Calculated properties

Formula & Symmetry & Case & Method & Long-time d-shell moment in the paramagnet (maximum over sites) [μ_B] & Instantaneous d-shell moment (maximum over sites) [μ_B] \\
\hline
B2 nickel monoaluminide & #221 & chromium dopant on a nickel site, 12.5% Cr-doped & PBEsol+DMFT & 0.810 & 2.071 \\
cubic Fe4 In1 Ta1 & #216 & - & PBEsol+DMFT & 1.165 & 2.089 \\